formula, symmetry, case, functional, remark, result
Ga₇PAs₆, Cm, "neutral V_Ga defect (site 6 of 7), 42 atoms per supercell", r2SCAN, -, mean outward shift of the defect site's first shell of neighbours -0.216 Å; largest shift of a host atom 0.250 Å
TiTaGe, I4/mmm, -, LDA, -, density of states within about 0.4 eV of the Fermi level 0.638 states/eV per atom
Sn₅InY₈, I4̄, "neutral Y_Sn defect (site 2 of 2), 28-atom simulation cell, with respect to the elemental phases", SG4, doubtful: it includes the strain energy of another functional's geometry, formation energy 3.25 eV
Ga₂ZnHf₆, P6̄2m, "neutral Zn_Ga defect, 27-atom simulation cell, with respect to the elemental phases", PBEsol, -, formation energy 0.89 eV
Rh₆MnTi₅, P2/m, "neutral V_Rh defect (12-fold site), 24-atom simulation cell, with respect to the elemental phases", PBEsol, -, formation energy 2.33 eV
A15 Nb₃Ge, -, -, MN12-L, -, density of states within about 0.4 eV of the Fermi level 1.062 states/eV per atom
SnNi₂Sb, P6̄m2, -, r²SCAN+rVV10, -, volume 16.8 Å³/atom
AgK₂Fr₃Sb₂, R3̄m, "neutral V_K defect, 32 atoms per supercell", PBE0, -, net spin moment of the cell 1 μB; largest spin moment on one atom 0.154 μB
VMoPd, P4/nmm, -, r2SCAN, -, calculated band gap 0.00 eV
Ga7P3As3Sb, Imm2, "Fe substituting for Ga (site 7 of 7), 1 in 14", HSE06, doubtful, calculated widest gap near the Fermi level 0.488 eV
Ga₅Sr, P6/mmm, -, optPBE-vdW, doubtful: it includes the strain energy of another functional's geometry, formation energy -0.26 eV/atom
La4BiAs2, P21/m, "Al substituting for As, 1 in 8", r2SCAN, -, density of states within about 0.4 eV of the Fermi level 0.756 states/eV per atom
chalcopyrite AgInSe2, I-42d, "Ir substituting for Ag, 1 in 8", r2SCAN, -, substitution energy 2.70 eV
YbBi2O4Cl, P4/mmm, "neutral Cl interstitial, 32-atom cell, from the pure elements", optPBE-vdW, -, formation energy 1.49 eV
NiCo₃Fe₃(110), I4mm, thickness t = 5.2 Å, PET-OMat-S (machine-learned potential), -, surface energy 2.53 J/m2
Ga₂ZnCuRh₄, P4/mmm, "Pt_Cu defect, 1 of 4 replaced", r2SCAN, -, lattice constant a 4.231 Å; lattice constant c 5.978 Å; mean distance from the doped site to its 8 nearest neighbours 2.613 Å; change in volume per atom 1.314 %
TiCu7Al5, C2, "Si substituting for Al (next to 6 Cu), 1 in 10", HSE06, -, density of states within about 0.4 eV of the Fermi level 0.260 states/eV per atom
Ru3Ir2NiAl2, -, "(110) film, about 8 Å thick (on the ordered crystal's own axes)", HSE06, -, density of states within about 0.2 eV of the Fermi level 0.730 states/eV per atom
ZnBi2O6, P-31m, "neutral Bi interstitial, 27-atom cell, from the pure elements", LDA, doubtful: it includes the strain energy of another functional's geometry, formation energy -3.74 eV
BiAuMgTe₃(100), P2₁/m, thickness t = 8.4 Å, PBEsol, -, surface energy 0.17 J/m2
famatinite Cu₃SbS₄, -, "Co_Sb defect, 1 of 4 replaced", PBEsol, -, density of states within about 0.4 eV of the Fermi level 0.412 states/eV per atom; spin polarisation near the Fermi level 0.85 %; largest spin moment on one atom 0.517 μB
Hg₂Cd₂MgTe₅, Cm, "neutral V_Hg defect (site 1 of 2), 30-atom simulation cell, with respect to the elemental phases", PET-OMat-S (machine-learned potential), -, formation energy 1.72 eV
Ga₄Li₄S₄TeSe₃, P1, -, PBEsol, -, hole mass (harmonic mean over directions) 0.543 m_e; energy of mixing from LiGaSTe and LiGaSSe in the Cc structure 4.205 meV/atom
GaAl5N6, Amm2, "neutral Al vacancy (site 3 of 5), 48-atom cell", HSE06, "doubtful: the moment doesn't fit the electron count, so bands are partly filled on this k-mesh", calculated widest gap near the Fermi level 3.222 eV; calculated gap between filled and empty levels 0.000 eV; net spin moment of the cell 2.75 μB; largest spin moment on one atom 0.400 μB